half-Heusler ErNiSb in F-43m / N12 / net spin moment 0.91 μB/atom
Sn2ZnNiU2 in P-6m2, No. 187, under biaxial strain of +3% in the (0001) plane, other dimensions fixed / HSE06 / net spin moment 1.14 μB/atom
Sn2FeBa3O9 in P-3m1, No. 164, at 2.5 GPa / LDA+U / net spin moment 0.27 μB/atom
GdHO2 in P21/m, No. 11 / r2SCAN / net spin moment 1.75 μB/atom
Au2Pt9Mn in P4/mmm, No. 123, under biaxial strain of +0.75% in the (100) plane / PBEsol / net spin moment 0.38 μB/atom
Cu3Au4Fe in Pmmm, No. 47 / PBEsol / net spin moment 0.37 μB/atom
W2MoVTe8 in P3m1, +0.75% biaxial strain in the (0001) plane / r2SCAN+rVV10 / net spin moment 0.08 μB/atom
CoRu3NbTi3 in Amm2, No. 38 / PBEsol / net spin moment 0.17 μB/atom
Fe2Pb3O4Cl2 in I4/mmm, No. 139 / LDA / net spin moment 0.61 μB/atom
Rh3Mn2Sb in P-3m1, No. 164, under biaxial strain of -1.5% in the (0001) plane / r2SCAN / net spin moment 1.67 μB/atom
CoLaBa2O6 in Fm-3m, No. 225, under biaxial strain of +2% in the (001) plane / PBEsol / net spin moment 0.20 μB/atom
Co3Fe2 in P3m1, No. 156, -2% [0001] uniaxial strain / BLYP / net spin moment 1.69 μB/atom